We ran r2SCAN meta-GGA on SrPdGa<sub>4</sub> intermetallic in Cmcm, no. 63 and found that its real permittivity ε′ at 633 nm is -17 and its imaginary part of the dielectric function at 633 nm is 23.